nickel impurity at the CSL Σ5 (310)[001] symmetric tilt boundary in fcc aluminum, substituting for Al 1.8 Å from the boundary plane, one solute atom per 1.01 nm²
functional: DFT (r2SCAN)
remark: this method missed its lab check; may depend on the cell's size
segregation energy ΔE_seg from a bulk Al substitutional site (negative if bound): -0.16 eV